Calculated properties

| Crystal | Functional | Shortest Al–Mo bond length between adsorbate and surface [Å] | Shortest C–Mo bond length between adsorbate and surface [Å] | Adsorbate Al–C bond length [Å] | Maximum C-H bond length within the adsorbate [Å] | Adsorbate Al–F bond length [Å] |
|---|---|---|---|---|---|---|
| Al(CH3)F adsorbed on Mo(321) | rev-vdW-DF2 | 2.67 | 2.29 | 2.23 | 1.12 | 1.69 |